DFT results

[PBE] Sn4SiC4Ge (I-4): density = 6.105 g/cm^3, mean nearest-neighbor separation = 2.115 Å, unit-cell parameter a = 8.118 Å, c lattice constant = 5.148 Å, average distance from Si to its 3 nearest neighbors = 1.944 Å, average distance from Sn to its 3 nearest neighbors = 2.250 Å
[PBEsol] In3Ga2Al3P7N (Cm): density = 4.004 g/cm^3, mean nearest-neighbor separation = 2.287 Å, unit-cell parameter a = 25.58 Å, lattice parameter b = 3.863 Å, c lattice constant = 6.698 Å, β angle of the conventional unit cell = 94.37 deg
[PBEsol] La4AlGa3O12 (R-3): density = 7.109 g/cm^3, mean nearest-neighbor separation = 2.037 Å, unit-cell parameter a = 5.484 Å, c lattice constant = 26.46 Å, average distance from Ga to its 6 nearest neighbors = 1.972 Å, average distance from Al to its 6 nearest neighbors = 1.912 Å
[PBE] Ga2Al2NAsP2 (Pm): density = 3.764 g/cm^3, mean nearest-neighbor separation = 2.180 Å, unit-cell parameter a = 6.509 Å, lattice parameter b = 3.779 Å, c lattice constant = 6.538 Å, β angle of the conventional unit cell = 109.2 deg
[PBE] Hf3TiO8 (I-42m): density = 8.906 g/cm^3, mean nearest-neighbor separation = 1.981 Å, unit-cell parameter a = 5.034 Å, c lattice constant = 10.46 Å, average distance from Hf to its 4 nearest neighbors = 2.091 Å, average distance from Ti to its 4 nearest neighbors = 1.863 Å
[PBEsol] Ag10NiPdSn4 (Fmm2): density = 10.24 g/cm^3, mean nearest-neighbor separation = 2.807 Å, unit-cell parameter a = 9.327 Å, lattice parameter b = 11.53 Å, c lattice constant = 10.36 Å, average distance from Ni to its 12 nearest neighbors = 2.877 Å
[PBEsol] HgZnS2O8 (Pm): density = 5.280 g/cm^3, mean nearest-neighbor separation = 1.596 Å, unit-cell parameter a = 4.791 Å, lattice parameter b = 6.278 Å, c lattice constant = 4.812 Å, β angle of the conventional unit cell = 95.52 deg
[PBE] SnPbTe2 (P4/mmm): density = 7.053 g/cm^3, mean nearest-neighbor separation = 3.246 Å, average distance from Sn to its 6 nearest neighbors = 3.246 Å, average distance from Pb to its 6 nearest neighbors = 3.246 Å
[r2SCAN] MgCd2Se2S (P21): density = 4.543 g/cm^3, mean nearest-neighbor separation = 2.520 Å, unit-cell parameter a = 7.318 Å, lattice parameter b = 6.897 Å, c lattice constant = 7.334 Å, β angle of the conventional unit cell = 119.9 deg
[PBEsol] V5B2Pb (I4/mcm): density = 7.917 g/cm^3, mean nearest-neighbor separation = 2.221 Å, unit-cell parameter a = 5.864 Å, c lattice constant = 11.80 Å, average distance from Pb to its 10 nearest neighbors = 2.731 Å
[PBE] defect chalcopyrite zinc aluminum selenide: density = 4.157 g/cm^3, mean nearest-neighbor separation = 2.434 Å, unit-cell parameter a = 5.627 Å, c lattice constant = 10.98 Å, average distance from Al to its 4 nearest neighbors = 2.425 Å [measured: density 4.37 g/cm³ (chalcopyrite type), a = 5.503, c = 10.9 Å (defect chalcopyrite, 298 K)]
[PBE] CdZnNbVO7 (P1): density = 4.494 g/cm^3, mean nearest-neighbor separation = 1.831 Å, unit-cell parameter a = 5.363 Å, lattice parameter b = 5.429 Å, c lattice constant = 5.906 Å, average distance from V to its 4 nearest neighbors = 1.723 Å
[PBE] MgCdZn6O8 (Imm2): density = 5.057 g/cm^3, mean nearest-neighbor separation = 1.985 Å, unit-cell parameter a = 6.666 Å, lattice parameter b = 7.960 Å, c lattice constant = 8.132 Å, average distance from Mg to its 4 nearest neighbors = 1.994 Å
[PBEsol] Sc3GaAlN5 (Cm): density = 4.846 g/cm^3, mean nearest-neighbor separation = 2.125 Å, unit-cell parameter a = 10.12 Å, lattice parameter b = 3.076 Å, c lattice constant = 7.551 Å, β angle of the conventional unit cell = 118.4 deg
[PBEsol] Ir2RuFe6Ni3 (Cmmm): density = 11.75 g/cm^3, mean nearest-neighbor separation = 2.443 Å, unit-cell parameter a = 4.230 Å, lattice parameter b = 12.69 Å, c lattice constant = 5.248 Å, average distance from Ru to its 10 nearest neighbors = 2.561 Å
[r2SCAN] TlIn3S4 (I-42m): density = 5.427 g/cm^3, mean nearest-neighbor separation = 2.713 Å, unit-cell parameter a = 7.852 Å, c lattice constant = 6.720 Å, average distance from Tl to its 4 nearest neighbors = 2.576 Å, average distance from In to its 4 nearest neighbors = 3.052 Å
[r2SCAN] Sr3ZrHfTiO9 (Amm2): density = 5.987 g/cm^3, mean nearest-neighbor separation = 2.135 Å, unit-cell parameter a = 4.065 Å, lattice parameter b = 5.732 Å, c lattice constant = 17.25 Å, average distance from Ti to its 6 nearest neighbors = 1.975 Å
[PBEsol] ordered CdS0.75Te0.25 (Pmm2): density = 5.244 g/cm^3, mean nearest-neighbor separation = 2.556 Å, unit-cell parameter a = 4.232 Å, lattice parameter b = 8.475 Å, c lattice constant = 5.946 Å, average distance from S to its 4 nearest neighbors = 2.535 Å
[PBEsol] NaLiB2O4 (Pc): density = 2.308 g/cm^3, mean nearest-neighbor separation = 1.534 Å, unit-cell parameter a = 6.378 Å, lattice parameter b = 4.386 Å, c lattice constant = 6.684 Å, β angle of the conventional unit cell = 117.2 deg
[r2SCAN] FeVO3 (R3c): density = 5.143 g/cm^3, unit-cell parameter a = 5.049 Å, average distance from Fe to its 6 nearest neighbors = 2.073 Å
[PBEsol] Ca6SnGeO2 (P4/mmm): density = 3.657 g/cm^3, mean nearest-neighbor separation = 2.554 Å, unit-cell parameter a = 6.682 Å, c lattice constant = 4.717 Å, average distance from Ca to its 2 nearest neighbors = 2.361 Å
[PBEsol] Ti2Nb2CN3 (I4/mmm): density = 6.900 g/cm^3, mean nearest-neighbor separation = 2.141 Å, unit-cell parameter a = 4.328 Å, c lattice constant = 8.621 Å, average distance from N to its 6 nearest neighbors = 2.166 Å, average distance from C to its 6 nearest neighbors = 2.147 Å
[PBEsol] In3GaPAs2Sb (Pm): density = 5.396 g/cm^3, mean nearest-neighbor separation = 2.537 Å, unit-cell parameter a = 7.395 Å, lattice parameter b = 4.281 Å, c lattice constant = 7.401 Å, β angle of the conventional unit cell = 109.7 deg